Calculated properties

| Compound | Space group | Functional | Mean atomic volume [Å^3/atom] |
|---|---|---|---|
| rhombohedral indium gallium antimonide In5Ga3Sb8 | R3m, rhombohedral | r2SCAN | 33 |
| PdTl2Cl6 | Fm-3m | r2SCAN+SOC | 26 |
| rhombohedral AlGa4PSb4 | R3m, rhombohedral | PBEsol | 27 |
| Mg6HgO7 | I4/mmm | PBEsol | 10 |